Simulation summary

BiNiO3 (space group R3c), (0001) plane strained biaxially by +0.8% / DFT (PBEsol) / near-Fermi-level density of states (DOS, window half-width ≈ 0.2 eV): 0.492 states/eV per atom / strain energy: 1.191 meV per atom / mean biaxial stress (tension positive): 2.292 GPa
Ga2SeTe2, two-dimensional structure, lattice parameters set to Sc2SeTe2 values / DFT (PBEsol) / near-Fermi-level density of states (DOS, window half-width ≈ 0.2 eV): 0.469 states/eV per atom